DFT results

* ordered HgSe0.4Te0.6 (space group R3m, #160), ε_biax = +3% in the (001) plane: r2SCAN ΔE vs. the undeformed cell 13.35 meV atom⁻¹, ⟨σ_∥⟩ (tension positive) 2.032 GPa
* HfAg (space group P4/nmm): r2SCAN average volume per atom 19.3 Å^3/atom
* LiNa2ClBr2 (space group P3m1, #156): GW (G₀W₀@LDA) calculated band gap 6.59 eV
* Cd2LaKO4 (space group P4/mmm, #123): SevenNet-0 (machine-learned potential) isotropic shear modulus μ (Hill approximation) 26.97 GPa, modulus of elasticity (Hill average) 68.63 GPa, C11 149.1 GPa, C12 88.09 GPa, C13 2.91 GPa, C33 57.50 GPa
* AlAgPt2Nb12 (space group P2/m, #10): PBE Nb-site bond length averaged over the 14 nearest neighbours 3.021 angstrom
* MnFeO3 (space group R3c): HSE06 (remark: not the ground state) largest atomic spin magnetic moment 4.183 μB
* Ni7CoSi4 (space group P-3m1, #164): PET-OMat-S (machine-learned potential) formation enthalpy -0.49 eV per atom
* LaSc3O6 (space group R3, #146): PBE average volume per atom 13.0 Å^3/atom